DFT results

| formula | symmetry | system | functional | remark | result |
|---|---|---|---|---|---|
| SnAlAgSe4 | #74 | Br-on-Se substitution (Br_Se) (next to 1 Ag, 2 Al and 1 Sn), 1 out of 16 | BEEF-vdW | - | substitution energy -0.60 eV |
| Ga3Cu11 | #6 | Cd-on-Ga substitution (Cd_Ga) (site 1 of 2), 1 out of 6 | r2SCAN | - | lattice constant a 4.460 Å; lattice constant b 4.225 Å; lattice constant c 9.354 Å; mean distance from the doped site to its 12 nearest neighbours 2.651 Å; change in volume per atom 1.637 % |
| Ni3La2Si2 | #12 | - | r2SCAN | - | lattice constant a 11.11 Å; lattice constant b 3.753 Å; lattice constant c 6.941 Å; density 6.782 g/cm³; mean distance to the nearest neighbour 2.533 Å; β of the conventional cell 120.3 ° |
| InSiTe3 | #162 | 2D slab, 2-layer | LDA | - | electron affinity 4.78 eV |
| MnAu5Cu | P4/mmm | - | HISS | - | density of states within about 0.4 eV of the Fermi level 0.186 states/eV per atom; spin polarisation near the Fermi level -0.81 %; largest spin moment on one atom 4.639 μB |
| Ta2W2MoN5 | P-6m2 | neutral N vacancy (next to 3 Mo and 3 W), 40-atom cell, from the pure elements | PBEsol | - | formation energy 0.50 eV |
| Ba3SiO | Pnma | neutral Si vacancy, 40-atom cell, from the pure elements | BEEF-vdW | doubtful: it includes the strain energy of another functional's geometry | formation energy 2.16 eV |
| Ru6NbTa2Ti3 | #139 | neutral Nb-on-Ta antisite defect (Nb_Ta), vs. pure elements, 24 atoms/cell | HSE06 | doubtful: it includes the strain energy of another functional's geometry | formation energy 0.34 eV |
| CrAsSe | #198 | - | HSE06 | - | calculated band gap 1.73 eV |
| β-SrCN2 (11-20) surface | #166 | slab thickness = 5.9 Å | r2SCAN | - | surface energy 0.68 J/m² |
| D019 SnTi3 | #194 | Ni-on-Sn substitution (Ni_Sn), 1 out of 6 | optB88-vdW | - | substitution energy 1.12 eV |
| VTaCu6Te8 | #115 | Sb-on-Te substitution (Sb_Te) (next to 3 Cu and 1 V), 6.25% Sb substitution | r2SCAN | - | lattice constant a 8.389 Å; lattice constant c 5.931 Å; mean distance from the doped site to its 4 nearest neighbours 2.562 Å; change in volume per atom -0.075 % |